First-principles data

amorphous-phase InGaZnO₄, O atom (bonded to 1 In, 1 Ga and 2 Zn at 1.85 to 2.22 Å), non-defective cell, melt-quench realization 6; r2SCAN (remark: such values missed their lab check; a learned potential made the glass); ¹⁷O C_Q: 2.71 MHz; quadrupolar asymmetry: 0.64